With r2SCAN, we obtain for the O2SbTh2(101) surface (space group I4/mmm, No. 139) a surface energy σ of 1.2 J m-2. With r2SCAN+rVV10, we obtain for O8PbSi2Zr (space group Pmma, No. 51) a calculated bandgap of 1.9 eV. With r2SCAN, we obtain for Sc2In2Zr3N4 (scandium indium zirconium nitride) (space group R-3m, No. 166) (spin polarization neglected) a cell volume per atom of 15 Å³ per atom. Calculations on the (001) facet of Cs2Pd3PtSb4 (cesium palladium platinum antimonide) (space group P2, No. 3) (another termination) with r2SCAN+rVV10 yield a surface energy σ of 0.5 J m-2. With r2SCAN, we obtain for Mg2ZnO3 (space group Immm) a cell volume per atom of 9 Å³ per atom. Calculations on Fe Σ3(111) with Ta and Ti with spin-polarised PBE yield a grain-boundary segregation energy E_seg of -0.706 eV per solute, a segregation energy of the least strongly bound solute atom of -0.665 eV and a GB expansion of 1.41 Å. With r2SCAN, we obtain for Zn3S2Cl2 (space group Pmmm) a ΔHf of -1.1 eV per atom. With VASP (PBEsol), we obtain for a crystal of CuAlO2 grown at anion share 1, copper share 1 and a temperature of 700 °C, with beryllium doping of 10^16.1 per cm³ a base-10 logarithm of the compensating charge per cubic centimeter of 14.08 and a thermodynamic supersaturation of -0.501 eV.